DFT results

With GGA-PBEsol, we obtain for a neutral missing Ni atom (V_Ni) in NiRh5Mg2B2 (P4/mbm) (calculated in a cell of 40 atoms) a density of states within about 0.4 eV of the Fermi level of 0.689 states/eV per atom, a spin polarisation near the Fermi level of -14.47 % and a largest spin moment on one atom of 0.786 μB.
With GGA-PBEsol, we obtain for Au substituting for Li in Li3SrTa4O12 (Im-3) (1 in 6) a density of states within about 0.4 eV of the Fermi level of 0.143 states/eV per atom.
Calculations on Mn-site Zn (Zn_Mn) (next to 6 Al and 6 Mn) in rhombohedral Al8Mn5 (1 out of 10) with SevenNet-0 (machine-learned potential) yield a substitution energy of 0.42 eV.
With GGA-PBEsol, we obtain for the V3C(010) surface (Pnma) (film thickness 16.4 Å) a work function of 4.01 eV.
With HSE06, we obtain for the (010) surface of Sc5AlN6 (Cmmm) (6.6 Å film) a calculated band gap of 1.62 eV.
With r2SCAN+D3(BJ), we obtain for the (10-10) surface of α-UO3 (P-3m1) (13.0 Å film) an electron affinity of 5.74 eV.
With rev-vdW-DF2, we obtain for Nb-site In (In_Nb) in NbAs (I41md) (1 out of 18) (remark: doubtful: it includes the strain energy of another functional's geometry) a substitution energy of 3.22 eV.
Calculations on Ge-site Sb (Sb_Ge) (site 1 of 3) in MnCu3La2Ge4 (C222) (1 out of 12) with r²SCAN yield a substitution energy of 0.23 eV.
Calculations on vanadium-site Ru (Ru_V) in paramontroseite VO2 (x_Ru = 12.5%) with GGA-PBEsol yield a density of states within about 0.4 eV of the Fermi level of 0.503 states/eV per atom, a spin polarisation near the Fermi level of 57.22 %, a net spin moment of the cell of 5 μB and a largest spin moment on one atom of 0.841 μB.
Calculations on TiAg3CuTe4 (I222) with HSE06 yield an energy of formation of -0.42 eV per atom.
Calculations on the Al2NiPd3Zr2(11-20) surface (P3m1) (film thickness 10.5 Å) with HSE06 (remark: doubtful: it includes the strain energy of another functional's geometry) yield a surface energy of 1.88 J/m².
With PET-OMAD-S (machine-learned potential), we obtain for Zr-site Ca (Ca_Zr) (12-fold site) in Zr5Te4 (I4/m) (1 out of 15) a substitution energy of 1.14 eV.